crystal	symmetry	theory	electron effective mass at 14° from [110] [m_0]	electron effective mass at 14° from [101] [m_0]	electron effective mass at 16° from [011] [m_0]
BaCuF6	P-1	DFT-r2SCAN	3.1	8.3	47